At the DFT (LDA) level, a (10-10) film of Sc2Co3Al (about 9 Å thick (on the ordered crystal's own axes), with Ir for the outermost Co) shows a net magnetic moment μ of 0.03 μB per atom.
According to DFT-r2SCAN, the (100) surface of MnNi3 [I4/mmm] (8.8 Å film) has a net magnetic moment μ of 1.50 μB per atom.